Crystal	Symmetry	System	Functional	Remark	Result
Ia-3 phase of In2O3 in which sulfur substitutes for 4.17% of the oxygen atoms (1.9×10²¹ dopants per cm³)	-	periodically repeated neutral dopants, lattice constants fixed at the undoped r2SCAN values, no SOC	LAK on r2SCAN geometries	not checked against measurements	calculated average energy of the dopant-induced band in the gap above Ev 0.25 eV; calculated in-gap impurity band minimum (energy above the VBM) 0.10 eV; calculated in-gap impurity band top (VBM = 0) 0.42 eV; occupancy of the in-gap impurity band 100 %; projection of the in-gap impurity band onto the S atom 23 %; contribution from the neighbours of S to the impurity band in the band gap 7 %
tetragonal ruthenium(IV) oxide (RuO2)	P42/mnm	interstitial S atom (S(i)), lowest-energy site, S coordinated by 3 O, host Ru atoms relaxed off their lattice sites, S supplied by H2S releasing H2	PBEsol on rescaled r2SCAN geometries	not checked against measurements; run without spin, though r2SCAN would give the crystal moments	energy of solution ΔE_sol (ZPE not included) 3.97 eV; solution energy E_sol with r²SCAN ZPE 3.95 eV
cubic Y2O3	Ia-3	vacancy of Y, on the Y site with 6 O neighbours at a mean 2.28 Å, net spin 1 μB at charge 0 and 0 μB at charge -1	DD-r2SCAN	one charge is never the lowest (negative U); such values missed their lab check	E_rel (q = 0, from the q = -1 geometry) 1.63 eV; HR factor, q = 0, starting at the q = -1 geometry 39; effective phonon energy at charge 0, 0/-1 configuration coordinate 38 meV; E_rel (q = -1, from the q = 0 geometry) 1.67 eV; HR factor, q = -1, starting at the q = 0 geometry 41; effective phonon energy at charge -1, 0/-1 configuration coordinate 37 meV
O interstitial near the o-HfO2(100)/a-SiO2 interface	-	5.6 Å into the orthorhombic HfO2 from interface 2, bonded to 3 Hf + 1 O at charge 0, bonded to 3 Hf at charge -2, Fermi level at the VBM of orthorhombic HfO2, against O2 molecules	HISS	one site in one model; not checked against measurements	formation energy for a defect charge of 0 1.70 eV; formation energy for a defect charge of -1 5.29 eV; formation energy for a defect charge of -2 7.62 eV